First-principles data

Compound  Space group  Theory  Heat of formation [eV atom⁻¹]
Rb2CdU2Te6  C2/m  r²SCAN+rVV10  -1.0